Simulation summary

Compound & Space group & System & Functional & Remark & Result \\
\hline
2H-ScCuO$_{2}$ & #194 & - & PET-OMAD-S (machine-learned potential) & - & mean lattice thermal conductivity at 300 K 10.12 W/(m K); lattice thermal conductivity across the c axis at 300 K 10.88 W/(m K); lattice thermal conductivity along the c axis at 300 K 8.621 W/(m K); mean lattice thermal conductivity at 300 K with a single isotope of each element 10.18 W/(m K) \\
Ba1 O18 Pb5 Sr2 Ta4 & #174 & - & DFT (r2SCAN) & - & hole mass (harmonic mean over directions) 1.215 m_e; highest zone-centre vibration of the computed cell 814.1 cm⁻¹; energy of mixing from Ba3SrTa2O9 and Pb3SrTa2O9 in the P63/m structure -6.414 meV/atom \\
La4 N2 O3 & #12 & - & MACE-MPA-0 (machine-learned potential) & - & shear modulus (Hill average) 33.65 GPa; Young's modulus (Hill average) 88.17 GPa; Poisson's ratio (Hill average) 0.310; longitudinal speed of sound in a polycrystal 4.509 km/s; transverse speed of sound in a polycrystal 2.365 km/s; elastic Debye temperature 293.2 K \\
Cd3 Co1 Ni2 & #123 & - & PET-OMat-S (machine-learned potential) & without LO-TO splitting & highest zone-center phonon frequency 200 cm-1 \\
lithium orthotantalate & #12 & -1% biaxial strain in the (001) plane & DFT-PBEsol & - & lowest optical phonon at the zone centre (negative if imaginary) 111.5 cm⁻¹; mean electronic relative permittivity 4.041; long-wavelength refractive index (mean over directions) 2.010 \\
AsSCl & P21/m & - & PBEsol+D3 & - & lowest optical phonon at the zone centre (negative if imaginary) 81.82 cm⁻¹ \\
Os1 Rh2 Ta1 & #123 & - & BEEF-vdW & - & density of states within about 0.2 eV of the Fermi level 0.769 states/eV per atom; mean Fermi velocity 4.672 10⁵ m/s \\
C1 Ga1 Ti2 & #160 & - & PET-OMat-S (machine-learned potential) & - & volume 14 Å³/atom \\
Al1 Cd1 In1 Se3 Te1 & #1 & - & PET-OMat-S (machine-learned potential) & - & volume 30 Å³/atom \\
S4 Sc1 Zn3 & #65 & on the lattice of Mg3ScS4 & DFT (r2SCAN) & - & density of states within about 0.2 eV of the Fermi level 0.369 states/eV per atom \\
Ag1 Cu2 & #164 & - & r2SCAN+SOC & - & formation energy 0.1 eV/atom \\
Br4 Cd1 Li2 & #111 & - & DFT (r2SCAN) & - & mean electron effective mass 0.37 m_e \\
Hf1 P1 Ti1 & #189 & - & HSE12 & - & theoretical band gap 0.0 eV \\
Mo2 S1 Se7 W2 & #8 & -1.5% uniaxial strain along [001], other dimensions held & r2SCAN+D3(BJ) & - & energy relative to the unstrained cell 2.933 meV/atom; uniaxial stress, positive in tension -3.154 GPa \\
Sr2H4SeS3 & Cm & -3% uniaxial strain along [001] & GW (G₀W₀@r2SCAN) & - & theoretical smallest direct gap 5.601 eV \\
Sc2 Se2 Te1 & #71 & - & DFT-PBEsol & - & theoretical band gap 0.4 eV \\